According to DFT-PBEsol, wurtzite GaN co-doped with Mg (16.7% of cation sites) and Ti (16.7% of cation sites) (stress-free, Ga<sub>32</sub>Mg<sub>8</sub>Ti<sub>8</sub>N<sub>48</sub> SQS supercell, one configuration) (remark: not checked against measurements) has a kt² of 3.9 %.
According to r2SCAN+rVV10, wz-GaN with a cation-site Sb concentration of 4.17% (stress-free, Ga<sub>46</sub>Sb<sub>2</sub>N<sub>48</sub> SQS supercell, one configuration) (remark: not checked against measurements; functionals disagree widely) has a kt² of 0.2 %.
At the r2SCAN+rVV10 level, wz-Al<sub>0.75</sub>Sc<sub>0.25</sub>N with a cation-site Y concentration of 16.7% ((0001) film, 0% biaxial strain, one Al<sub>28</sub>Sc<sub>12</sub>Y<sub>8</sub>N<sub>48</sub> SQS) (remark: this method missed its lab check) shows a kt² of 20.7 %.
According to DFT (r2SCAN), wurtzite GaN doped with Ge (12.5% of cation sites), charge-compensated by cation vacancies (4.17% of cation sites) (stress-free, Ga<sub>40</sub>Ge<sub>6</sub>N<sub>48</sub> SQS supercell, one configuration) (remark: not checked against measurements) has a kt² of 1.5 %.
According to DFT (r2SCAN), wurtzite Al<sub>0.67</sub>Sc<sub>0.33</sub>N with 12.5% Be on the cation sublattice compensated by V_N on 4.17% of N sites (stress-free, Al<sub>26</sub>Sc<sub>16</sub>Be<sub>6</sub>N<sub>46</sub> SQS supercell, one configuration) (remark: the same calculation in r2SCAN+rVV10 missed its lab check) has a kt² of 23.8 %.
According to DFT (LDA), wurtzite-type GaN containing 4.17 at.% substitutional phosphorus on an anion basis (Ga<sub>48</sub>P<sub>2</sub>N<sub>46</sub> periodic cell, no epitaxial constraint, relaxed lattice) (remark: not checked against measurements) has a kt² of 1.5 %.
According to DFT (r2SCAN), wurtzite AlN doped with Zr (6.25% of cation sites), charge-compensated by cation vacancies (2.08% of cation sites) ((0001) film, +2% biaxial strain, one Al<sub>44</sub>Zr<sub>3</sub>N<sub>48</sub> SQS) (remark: the same calculation in r2SCAN+rVV10 missed its lab check) has a kt² of 16.9 %.
At the DFT (r2SCAN) level, wz-ZnO with a cation-site Be concentration of 16.7% (stress-free, Zn<sub>40</sub>Be<sub>8</sub>O<sub>48</sub> SQS supercell, one configuration) (remark: not checked against measurements) shows a kt² of 5.9 %.